Calculated properties

GaAlSb2 (P-4m2), C on Ga's site, an ordered alloy by r2SCAN+rVV10 => nearest-neighbor C-Sb distance (charge state -1) 2.34 angstrom, off-center displacement of C (charge state -1) 0.03 angstrom